Calculated properties

Formula  System  Theory  Remark  Total-energy change per substitution of NH for O on the bare film, with uptake of NH3 and release of H2O (negative when energetically favoured) [eV]
unsupported 6-cation-layer (010) slab cleaved from ferroelectric o-Hf0.5Zr0.5O2 (Pca21)  spontaneous polarization along c, Hf and Zr on alternating atomic planes, substitutional NH on O sites at 2 per 27 Å² of each surface  r²SCAN on r²SCAN+rVV10 geometries  not checked against measurements; the bare film is only metastable  0.936
T-phase (P42/nmc) HfO2 (112) film with 8 layers of metal ions and vacuum on both sides  top and bottom surfaces each with 1 O swapped for as many NH per 36 Å², Miller indices of the 3.6 × 3.6 × 5.2 Å cell  r²SCAN+rVV10  not checked against measurements; the bare film is only metastable; it may have no barrier to the lower form; only metastable  0.739